Calculated properties

Sn2In3PtSr3 (P31m), neutral antisite tin on the indium sublattice, 27-site supercell / r²SCAN / D(E) averaged from about 0.4 eV below to about 0.4 eV above E_F: 0.329 states/eV per atom
Y2ZnMnO6 (C2/m), Fe substituting for Mn, 1 in 4 / DD-PBE0 / theoretical largest spacing between adjacent energy levels near the Fermi level: 1.846 eV / theoretical E_LUMO − E_HOMO: 1.846 eV / total spin moment per cell: 13 μB / maximum atom-resolved spin moment: 3.302 μB
WSe6ICl6 (P-1), neutral antisite chlorine on the selenium sublattice (site 3 of 3), 28-site supercell, all Δμ = 0 relative to the elemental phases / rVV10 / energy of formation: -0.36 eV
AuCuRb2Cl6 (I4/mmm), neutral antisite chlorine on the gold sublattice, 40-site supercell / ωB97X / total spin moment per cell: 2 μB